Relaxed structures from a DFT study of an ordered monolayer of the amine C6H7N (R-NH2 → RNH2*, R = phenyl) on bare Pd(111)

They can include metastable forms, forms that only their symmetry keeps from distorting, and reference structures, such as a clean host or a free molecule. Many lattices were held, and may come from another functional. Learned potentials proposed many of the starting structures, and made any amorphous part.

A slab (12 C, 14 H, 2 N and 24 Pd atoms), relaxed in rev-vdW-DF2 with the first 12 atoms held:
52
Lattice="-8.2528 0 0 0 -4.7647 0 0 0 30" pbc="T T F"
Pd -5.502 -3.176 1
Pd -2.751 -3.176 1
Pd 0 -3.176 1
Pd -6.877 -0.794 1
Pd -4.126 -0.794 1
Pd -1.375 -0.794 1
Pd -6.877 -3.97 3.246
Pd -4.126 -3.97 3.246
Pd -1.375 -3.97 3.246
Pd -5.502 -1.588 3.246
Pd -2.751 -1.588 3.246
Pd 0 -1.588 3.246
Pd -2.746 -4.762 5.522
Pd -6.876 -2.39 5.485
Pd -4.107 -2.396 5.509
Pd -1.383 -2.393 5.529
Pd -8.251 -0.004 5.494
Pd -5.495 -0.016 5.481
Pd -5.504 -3.197 7.733
Pd -8.217 -3.179 7.786
Pd -6.869 -0.8 7.763
Pd -4.115 -0.794 7.765
Pd -1.337 -0.798 7.774
Pd -2.705 -3.166 7.881
H -5.067 -1.932 9.575
N -2.825 -3.313 10.043
H -3.494 -4.1 10.065
H -7.989 -4.24 10.254
H -1.92 -3.672 10.416
C -4.497 -1.569 10.456
C -3.324 -2.232 10.839
H -5.907 -0.01 10.891
N -0.268 -4.482 11.103
H -0.54 -0.701 11.087
C -5.004 -0.523 11.228
H -6.895 -2.401 11.413
C -2.69 -1.863 12.031
C -8.003 -4.019 12.321
C -7.169 -2.89 12.353
H -1.804 -2.414 12.364
C -4.366 -0.146 12.412
C -3.221 -0.833 12.815
H -4.768 -4.098 13.018
C -0.078 -4.643 13.537
H -0.674 -0.788 13.53
C -6.662 -2.424 13.565
H -5.997 -1.561 13.565
H -2.74 -0.562 13.756
C -7.841 -4.153 14.746
C -6.997 -3.043 14.771
H -8.102 -4.671 15.673
H -6.599 -2.665 15.715

A slab (12 C, 14 H, 2 N and 24 Pd atoms), relaxed in rev-vdW-DF2 with the first 12 atoms held:
52
Lattice="-1.3755 7.1471 0 -5.5019 0 0 0 0 30" pbc="T T F"
Pd -5.502 1.589 1
Pd -2.751 1.589 1
Pd -4.126 3.971 1
Pd -1.375 3.971 1
Pd -5.502 6.354 1
Pd -2.751 6.354 1
Pd -4.126 0.795 3.246
Pd -1.375 0.795 3.246
Pd -5.502 3.177 3.246
Pd -2.751 3.177 3.246
Pd -4.126 5.559 3.246
Pd -1.375 5.559 3.246
Pd -5.492 0.003 5.516
Pd -2.762 0.001 5.53
Pd -4.122 2.396 5.495
Pd -1.371 2.384 5.483
Pd -5.491 4.792 5.52
Pd -2.745 4.771 5.485
Pd -1.361 3.963 7.731
Pd -2.738 6.357 7.748
Pd -5.491 1.607 7.765
Pd -2.73 1.607 7.773
Pd -4.108 3.967 7.772
Pd -5.476 6.348 7.916
H -2.066 3.672 9.923
H -4.986 0.261 9.975
H -2.007 0.41 10.007
N -5.875 6.498 10.053
H -5.19 2.998 10.28
H -6.598 5.781 10.268
N -2.054 4.054 10.885
C -2.3 0.005 10.991
C -4.922 6.548 11.139
H -3.004 4.225 11.224
C -5.446 2.943 11.35
C -1.195 3.42 11.784
H -3.579 2.04 11.927
H -0.496 0.604 12
C -1.457 0.106 12.097
C -4.54 2.424 12.273
C -5.309 6.063 12.393
H -6.302 5.647 12.521
C -1.501 3.371 13.156
C -3.202 6.743 13.341
H -2.461 3.762 13.501
C -4.451 6.142 13.488
C -4.848 2.373 13.637
C -0.583 2.854 14.068
H -2.518 6.833 14.189
H -4.129 1.954 14.345
H -4.777 5.745 14.453
H -0.846 2.822 15.13

A slab (12 C, 14 H, 2 N and 24 Pd atoms), relaxed in rev-vdW-DF2 with the first 12 atoms held:
52
Lattice="-1.3755 7.1471 0 -5.5019 0 0 0 0 30" pbc="T T F"
Pd -5.502 1.589 1
Pd -2.751 1.589 1
Pd -4.126 3.971 1
Pd -1.375 3.971 1
Pd -5.502 6.354 1
Pd -2.751 6.354 1
Pd -4.126 0.795 3.246
Pd -1.375 0.795 3.246
Pd -5.502 3.177 3.246
Pd -2.751 3.177 3.246
Pd -4.126 5.559 3.246
Pd -1.375 5.559 3.246
Pd -2.754 0.011 5.491
Pd -0.007 0.028 5.522
Pd -4.138 2.386 5.51
Pd -1.362 2.39 5.537
Pd -5.512 4.784 5.483
Pd -2.751 4.778 5.487
Pd -2.769 1.619 7.748
Pd -4.145 4.007 7.731
Pd -1.398 4.011 7.778
Pd -5.513 6.367 7.76
Pd -2.771 6.368 7.771
Pd -5.537 1.626 7.918
H -3.411 4.279 9.927
H -2.136 0.404 10.022
H -4.68 0.534 9.972
N -5.143 1.456 10.055
H -4.403 2.154 10.269
H -5.783 4.966 10.259
N -3.427 3.908 10.893
C -1.842 0.82 11.001
C -0.595 1.425 11.141
H -2.481 3.736 11.237
C -5.536 5.028 11.331
C -4.29 4.551 11.78
H -1.909 5.928 11.887
H -3.646 0.236 12.015
C -2.685 0.733 12.108
C -6.452 5.549 12.244
C -5.709 1.927 12.389
H -4.716 2.344 12.51
C -3.995 4.61 13.154
C -2.315 1.26 13.346
C -1.065 1.861 13.484
H -3.037 4.223 13.509
C -6.156 5.607 13.611
C -4.921 5.133 14.055
H -2.999 1.183 14.194
H -1.381 6.028 14.31
H -0.74 2.272 14.443
H -4.668 5.17 15.119

A slab (12 C, 14 H, 2 N and 28 Pd atoms), relaxed in rev-vdW-DF2 with the first 14 atoms held:
56
Lattice="-9.6282 2.3824 0 0 -4.7647 0 0 0 30" pbc="T T F"
Pd -5.502 -3.176 1
Pd -2.751 -3.176 1
Pd 0 -3.176 1
Pd -6.877 -0.794 1
Pd -4.126 -0.794 1
Pd -1.375 -0.794 1
Pd -8.253 1.589 1
Pd -1.375 -3.97 3.246
Pd -8.253 -1.588 3.246
Pd -5.502 -1.588 3.246
Pd -2.751 -1.588 3.246
Pd 0 -1.588 3.246
Pd -6.877 0.795 3.246
Pd -4.126 0.795 3.246
Pd -6.876 -2.395 5.491
Pd -4.122 -2.375 5.522
Pd -1.368 -2.394 5.491
Pd -8.248 -0.007 5.5
Pd -5.492 -0.013 5.512
Pd -2.755 -0.008 5.507
Pd -9.621 2.377 5.498
Pd -1.349 -0.817 7.749
Pd -5.511 -3.194 7.757
Pd -2.723 -3.194 7.758
Pd -9.622 -0.814 7.792
Pd -6.892 -0.817 7.769
Pd -8.249 1.567 7.793
Pd -4.11 -0.818 7.853
N -4.098 -0.592 10
H -6.76 -0.706 10.071
H -0.61 -0.465 10.128
H -4.468 0.366 10.075
H -3.094 -0.577 10.277
C -6.27 -1.454 10.718
C -4.871 -1.502 10.779
N -1.239 -0.258 10.917
H -1.341 -4.01 11.022
H -9.174 0.07 11.216
H -8.118 -2.299 11.412
C -7.029 -2.33 11.488
C -4.24 -2.421 11.627
H -3.148 -2.436 11.691
C -0.072 -2.03 12.136
C -0.963 -0.942 12.11
C -6.406 1.524 12.348
C -5.012 -3.278 12.418
H -7.006 0.846 12.957
H -4.521 0.776 13.088
C -1.613 -0.565 13.298
C -9.445 -0.312 13.338
H -2.304 0.282 13.283
H -8.736 -1.143 13.352
C -0.448 -2.302 14.52
C -1.353 -1.238 14.489
H -1.859 -0.92 15.404
H -0.242 -2.828 15.454

A slab (12 C, 14 H, 2 N and 28 Pd atoms), relaxed in rev-vdW-DF2 with the first 14 atoms held:
56
Lattice="-9.6282 2.3824 0 0 -4.7647 0 0 0 30" pbc="T T F"
Pd -5.502 -3.176 1
Pd -2.751 -3.176 1
Pd 0 -3.176 1
Pd -6.877 -0.794 1
Pd -4.126 -0.794 1
Pd -1.375 -0.794 1
Pd -8.253 1.589 1
Pd -1.375 -3.97 3.246
Pd -8.253 -1.588 3.246
Pd -5.502 -1.588 3.246
Pd -2.751 -1.588 3.246
Pd 0 -1.588 3.246
Pd -6.877 0.795 3.246
Pd -4.126 0.795 3.246
Pd -9.622 -2.379 5.498
Pd -6.876 -2.385 5.498
Pd -4.123 -2.382 5.511
Pd -1.37 -2.388 5.491
Pd -8.249 0.004 5.5
Pd -5.489 -0.012 5.515
Pd -2.759 -0.01 5.511
Pd -1.349 -0.792 7.749
Pd -5.512 -3.183 7.758
Pd -2.725 -3.183 7.757
Pd -9.626 -0.795 7.79
Pd -6.896 -0.796 7.769
Pd -8.251 1.586 7.798
Pd -4.111 -0.793 7.85
N -4.097 -1.011 9.996
H -4.468 -1.969 10.076
H -0.638 -1.132 10.114
H -6.761 -0.895 10.051
H -3.095 -1.029 10.283
C -6.273 -0.141 10.694
C -4.875 -0.097 10.764
N -1.257 -1.354 10.908
H -1.338 -2.37 11.007
H -9.205 -1.674 11.198
H -8.124 0.715 11.372
C -7.035 0.742 11.454
C -4.248 0.825 11.612
H -3.156 -3.929 11.683
C -0.089 -4.346 12.124
C -0.974 -0.673 12.104
C -6.416 -3.111 12.313
C -5.022 -3.079 12.394
H -7.019 -2.428 12.915
H -4.534 -2.367 13.065
H -2.293 -1.91 13.289
C -9.452 -1.3 13.324
C -1.608 -1.058 13.297
H -8.75 -0.463 13.332
C -0.439 -4.083 14.512
C -1.337 -0.388 14.488
H -0.225 -3.559 15.445
H -1.828 -0.713 15.409

A slab (12 C, 14 H, 2 N and 28 Pd atoms), relaxed in rev-vdW-DF2 with the first 14 atoms held:
56
Lattice="-9.6282 2.3824 0 0 -4.7647 0 0 0 30" pbc="T T F"
Pd -5.502 -3.176 1
Pd -2.751 -3.176 1
Pd 0 -3.176 1
Pd -6.877 -0.794 1
Pd -4.126 -0.794 1
Pd -1.375 -0.794 1
Pd -8.253 1.589 1
Pd -1.375 -3.97 3.246
Pd -8.253 -1.588 3.246
Pd -5.502 -1.588 3.246
Pd -2.751 -1.588 3.246
Pd 0 -1.588 3.246
Pd -6.877 0.795 3.246
Pd -4.126 0.795 3.246
Pd -6.882 -2.388 5.507
Pd -4.109 -2.378 5.496
Pd -1.379 -2.383 5.52
Pd -8.245 0.004 5.501
Pd -5.49 0 5.48
Pd -2.735 0.018 5.512
Pd -9.608 2.371 5.511
Pd -5.478 -3.165 7.743
Pd -9.605 -0.791 7.747
Pd -6.828 -0.791 7.751
Pd -4.116 -0.775 7.753
Pd -1.35 -0.767 7.779
Pd -2.716 -3.131 7.855
Pd -8.213 1.605 7.855
H -8.26 0.048 9.802
H -4.139 -3.103 10.038
N -8.33 1.053 10.035
N -3.122 -3.257 10.052
H -2.937 0.497 10.115
H -9.314 1.269 10.226
H -5.933 0.005 10.54
H -0.674 -3.659 10.855
C -2.471 -2.526 11.074
C -7.466 1.422 11.093
C -6.238 0.771 11.266
C -1.171 -2.885 11.447
H -4.15 -1.237 11.479
C -3.126 -1.495 11.761
H -8.836 -1.903 11.889
C -7.864 -2.369 12.013
C -5.455 1.088 12.373
C -0.556 -2.263 12.533
H -4.504 0.582 12.512
C -2.496 -0.874 12.843
H -9.17 -0.156 12.825
C -7.066 -2.052 13.111
C -1.217 -1.259 13.241
C -5.853 -2.713 13.302
H -3.006 -0.088 13.404
H -7.397 -1.29 13.822
H -0.73 -0.768 14.086
H -5.215 -2.473 14.155

A slab (12 C, 14 H, 2 N and 28 Pd atoms), relaxed in rev-vdW-DF2 with the first 14 atoms held:
56
Lattice="-9.6282 2.3824 0 0 -4.7647 0 0 0 30" pbc="T T F"
Pd -5.502 -3.176 1
Pd -2.751 -3.176 1
Pd 0 -3.176 1
Pd -6.877 -0.794 1
Pd -4.126 -0.794 1
Pd -1.375 -0.794 1
Pd -8.253 1.589 1
Pd -1.375 -3.97 3.246
Pd -8.253 -1.588 3.246
Pd -5.502 -1.588 3.246
Pd -2.751 -1.588 3.246
Pd 0 -1.588 3.246
Pd -6.877 0.795 3.246
Pd -4.126 0.795 3.246
Pd -6.879 -2.378 5.507
Pd -4.117 -2.389 5.498
Pd -1.363 -2.389 5.498
Pd -8.242 -0.007 5.506
Pd -5.498 -0.023 5.511
Pd -2.754 -0.016 5.51
Pd -0.002 -0.002 5.494
Pd -5.494 -3.19 7.72
Pd -2.724 -3.2 7.75
Pd -0.001 -3.191 7.795
Pd -4.097 -0.83 7.821
Pd -1.351 -0.808 7.788
Pd -8.272 1.58 7.756
Pd -6.89 -0.813 7.858
H -6.324 0.69 9.646
N -4.179 -0.854 10.012
C -6.549 -0.28 10.137
H -1.389 -2.804 10.197
H -3.864 0.115 10.162
H -3.48 -1.54 10.331
H -8.628 0.191 10.39
C -5.476 -1.106 10.545
C -7.828 -0.495 10.68
H -2.014 -4.185 10.875
N -2.041 -3.163 10.909
C -5.696 -2.139 11.457
C -8.043 -1.528 11.591
H -0.442 -1.139 11.627
H -4.858 -2.763 11.781
C -6.976 -2.341 11.985
H -9.035 -1.664 12.022
C -1.874 -2.647 12.211
C -1.018 -1.563 12.456
H -7.135 1.622 12.71
H -3.264 0.715 13.101
C -2.6 -3.198 13.28
C -0.862 -1.068 13.752
H -0.181 -0.234 13.935
C -2.444 -2.693 14.569
C -1.57 -1.631 14.815
H -3.004 -3.144 15.391
H -1.443 -1.242 15.827

A slab (12 C, 14 H, 2 N and 32 Pd atoms), relaxed in rev-vdW-DF2 with the first 16 atoms held:
60
Lattice="-11.0037 0 0 0 -4.7647 0 0 0 30" pbc="T T F"
Pd -8.253 -3.176 1
Pd -5.502 -3.176 1
Pd -2.751 -3.176 1
Pd 0 -3.176 1
Pd -9.628 -0.794 1
Pd -6.877 -0.794 1
Pd -4.126 -0.794 1
Pd -1.375 -0.794 1
Pd -9.628 -3.97 3.246
Pd -6.877 -3.97 3.246
Pd -4.126 -3.97 3.246
Pd -1.375 -3.97 3.246
Pd -8.252 -1.588 3.246
Pd -5.502 -1.588 3.246
Pd -2.751 -1.588 3.246
Pd 0 -1.588 3.246
Pd -9.637 -2.395 5.51
Pd -6.88 -2.392 5.486
Pd -4.125 -2.386 5.507
Pd -1.365 -2.398 5.507
Pd -8.25 -0.01 5.486
Pd -5.493 -0.013 5.51
Pd -2.762 -0.015 5.508
Pd -0.001 -0.003 5.508
Pd -8.233 -3.191 7.767
Pd -5.521 -3.185 7.76
Pd -2.751 -3.179 7.76
Pd -0.001 -3.17 7.84
Pd -9.609 -0.802 7.762
Pd -6.896 -0.809 7.766
Pd -4.124 -0.787 7.841
Pd -1.374 -0.796 7.76
H -10.235 -4.159 10.04
N -10.959 -3.425 10.032
H -4.909 -1.79 10.027
N -4.185 -1.055 10.029
H -6.514 -4.539 10.185
H -0.863 -3.864 10.224
H -8.636 -2.14 10.191
H -3.279 -1.493 10.227
C -4.494 -4.761 10.925
C -5.779 -4.2 10.929
C -10.657 -2.364 10.927
C -9.372 -1.801 10.934
H -2.531 -4.734 11.819
C -3.533 -4.295 11.83
H -1.616 -2.342 11.819
C -0.615 -1.9 11.831
C -6.104 -3.224 11.874
H -7.113 -2.804 11.881
C -9.049 -0.826 11.881
H -8.04 -0.406 11.892
C -3.869 -3.318 12.772
C -5.158 -2.782 12.805
C -0.283 -0.924 12.774
C -9.997 -0.387 12.811
H -9.736 -4.39 13.548
H -3.119 -2.987 13.497
H -5.422 -2.02 13.541
H -1.033 -0.596 13.499

A slab (12 C, 14 H, 2 N and 32 Pd atoms), relaxed in rev-vdW-DF2 with the first 16 atoms held:
60
Lattice="-6.8773 -2.3824 0 1.3755 -7.1471 0 0 0 30" pbc="T T F"
Pd -5.502 -7.941 1
Pd -2.751 -7.941 1
Pd -4.126 -5.558 1
Pd -1.375 -5.558 1
Pd -5.502 -3.176 1
Pd -2.751 -3.176 1
Pd 0 -3.176 1
Pd -1.375 -0.794 1
Pd -4.126 -8.735 3.246
Pd -5.502 -6.353 3.246
Pd -2.751 -6.353 3.246
Pd 0 -6.353 3.246
Pd -4.126 -3.97 3.246
Pd -1.375 -3.97 3.246
Pd -2.751 -1.588 3.246
Pd 0 -1.588 3.246
Pd -4.136 -7.132 5.505
Pd -1.372 -7.146 5.522
Pd 1.361 -7.146 5.511
Pd -5.499 -4.764 5.523
Pd -2.765 -4.763 5.511
Pd -0.013 -4.756 5.485
Pd -4.139 -2.374 5.486
Pd -1.385 -2.367 5.506
Pd -5.515 -7.929 7.758
Pd -2.774 -7.938 7.756
Pd -1.383 -5.533 7.765
Pd -5.509 -3.15 7.766
Pd -2.764 -3.165 7.762
Pd -0.023 -3.173 7.757
Pd -4.148 -5.532 7.854
Pd -1.399 -0.767 7.854
H -3.709 -6.741 10.015
N -3.951 -5.739 10.041
H -0.938 -1.951 10.025
N -1.198 -0.953 10.04
H 0.522 -4.52 10.066
H -3.588 -2.149 10.086
H -0.351 -0.41 10.244
H -3.096 -5.213 10.253
C 0.666 -3.789 10.877
C -3.448 -1.412 10.892
C -0.873 -7.836 10.966
C -5.002 -5.466 10.963
H -1.286 -4.092 11.725
H -4.013 -8.886 11.761
C -3.08 -8.32 11.829
C -0.345 -3.541 11.808
C -0.704 -6.879 11.972
H 0.236 -6.323 12.036
C -4.826 -4.516 11.975
H -3.88 -3.973 12.048
C -2.914 -7.367 12.838
C -0.172 -2.597 12.824
C -1.72 -6.645 12.901
C -5.845 -4.275 12.9
H -0.973 -2.4 13.539
H -3.713 -7.177 13.558
H -1.569 -5.896 13.684
H -5.69 -3.533 13.688

A slab (12 C, 14 H, 2 N and 32 Pd atoms), relaxed in rev-vdW-DF2 with the first 16 atoms held:
60
Lattice="0 9.5295 0 -5.5019 0 0 0 0 30" pbc="T T F"
Pd -2.751 1.589 1
Pd 0 1.589 1
Pd -4.126 3.971 1
Pd -1.375 3.971 1
Pd -2.751 6.354 1
Pd 0 6.354 1
Pd -4.126 8.736 1
Pd -1.375 8.736 1
Pd -4.126 0.795 3.246
Pd -1.375 0.795 3.246
Pd -2.751 3.177 3.246
Pd 0 3.177 3.246
Pd -4.126 5.559 3.246
Pd -1.375 5.559 3.246
Pd -2.751 7.942 3.246
Pd 0 7.942 3.246
Pd -4.127 2.395 5.521
Pd -1.371 2.373 5.48
Pd -5.497 4.759 5.504
Pd -2.762 4.757 5.509
Pd -1.379 7.137 5.481
Pd -4.126 7.16 5.521
Pd -5.49 9.522 5.508
Pd -2.755 9.524 5.503
Pd -1.383 3.953 7.749
Pd -1.368 8.717 7.748
Pd -2.739 1.574 7.753
Pd -0.013 1.568 7.769
Pd -2.737 6.333 7.77
Pd -0.012 6.339 7.753
Pd -4.125 3.941 7.86
Pd -4.128 8.706 7.86
H -3.06 0.094 9.91
H -5.194 4.857 9.91
H -1.121 2.743 10.068
N -4.392 4.228 10.071
H -1.633 7.509 10.067
N -3.863 8.995 10.071
H -4.669 0.024 10.373
H -3.586 4.787 10.374
C -0.412 2.48 10.868
C -2.341 7.247 10.868
C -4.692 3.165 10.964
C -3.563 7.932 10.964
H -1.675 0.957 11.72
H -1.078 5.724 11.718
C -0.717 1.478 11.793
C -2.036 6.245 11.792
C -3.772 2.795 11.953
H -2.808 3.303 12.004
C -4.483 7.562 11.954
H -5.446 8.07 12.005
C -5.325 1.151 12.818
C -2.929 5.918 12.818
C -4.092 1.804 12.88
C -4.162 6.57 12.88
H -0.08 0.387 13.553
H -2.673 5.153 13.553
H -3.37 1.542 13.658
H -4.883 6.309 13.659

A slab (12 C, 14 H, 2 N and 32 Pd atoms), relaxed in rev-vdW-DF2 with the first 16 atoms held:
60
Lattice="0 9.5295 0 -5.5019 0 0 0 0 30" pbc="T T F"
Pd -2.751 1.589 1
Pd 0 1.589 1
Pd -4.126 3.971 1
Pd -1.375 3.971 1
Pd -2.751 6.354 1
Pd 0 6.354 1
Pd -4.126 8.736 1
Pd -1.375 8.736 1
Pd -4.126 0.795 3.246
Pd -1.375 0.795 3.246
Pd -2.751 3.177 3.246
Pd 0 3.177 3.246
Pd -4.126 5.559 3.246
Pd -1.375 5.559 3.246
Pd -2.751 7.942 3.246
Pd 0 7.942 3.246
Pd -2.752 0.014 5.487
Pd -0.001 0.011 5.492
Pd -4.131 2.38 5.511
Pd -1.369 2.397 5.534
Pd -2.739 4.773 5.517
Pd 0 4.767 5.501
Pd -4.123 7.146 5.485
Pd -1.387 7.153 5.498
Pd -4.116 3.967 7.743
Pd -5.5 6.383 7.736
Pd -1.381 8.748 7.747
Pd -2.758 1.583 7.788
Pd -0.011 1.576 7.839
Pd -1.345 3.982 7.833
Pd -2.752 6.387 7.839
Pd -4.119 8.742 7.751
H -3.752 5.317 9.728
H -4.654 0.425 9.876
N -1.355 4.17 10.033
C -2.979 5.993 10.148
H -2.078 3.461 10.187
N -5.482 0.824 10.341
H -0.749 0.155 10.398
H -0.462 3.833 10.411
H -4.336 7.653 10.37
C -1.721 5.456 10.517
H -3.375 2.298 10.648
C -3.345 7.269 10.624
C -0.864 6.185 11.343
C -5.259 1.659 11.43
C -2.476 8 11.434
C -4.087 2.439 11.472
H -5.413 5.747 11.65
C -1.245 7.449 11.806
H -2.786 8.981 11.807
H -1.618 1.213 12.449
C -0.7 1.805 12.464
C -3.869 3.342 12.511
H -2.954 3.941 12.527
H -0.574 7.997 12.475
C -0.473 2.711 13.5
C -4.813 3.489 13.532
H -1.217 2.806 14.294
H -4.644 4.199 14.344
